Computed values

compound	space group	system	theory	remark	result
HfZrN2	P4/mmm	(110) surface, 6.9 Å film	DFT-PBE	-	surface energy σ 1.4 J/m2
Al2InGa3Sb6	Cm	(010) surface, 19.7 Å film	PET-MAD-S 1.6+D3(BJ) (machine-learned potential)	-	surface energy σ 0.7 J/m2
CoLiF4	#14	-	r2SCAN+rVV10	not the ground state	total magnetic moment per atom 0.7 Bohr magnetons per atom
WVSeS3	-	sheet	DFT-r2SCAN	-	DOS near EF (about ±0.4 eV) 0.412 states/eV per atom; enthalpy of mixing from the two-dimensional end members WVS4 and WVSe4 of the same structure type 3.751 meV per atom
Cd3HgTe4	R3m	-	DFT-PBEsol	-	a 4.598 Å; lattice parameter c 44.97 Å
PtZrSi2	#26	-	DFT-r2SCAN	-	a 3.148 Å; b lattice parameter 6.910 Å; lattice parameter c 6.112 Å
NbTi2N3	#139	W_Nb, substituted fraction x = 1/5	DFT-PBEsol	-	substitutional energy 2.1 eV
Pb3Mg	#187	(11-20) facet, 3.5 Å thick	DFT-PBE	-	average nearest-neighbor distance ⟨dNN⟩ 3.194 Å; slab thickness d between the centres of the outermost atoms 1.702 Å; shortest nearest-neighbor distance 3.068 Å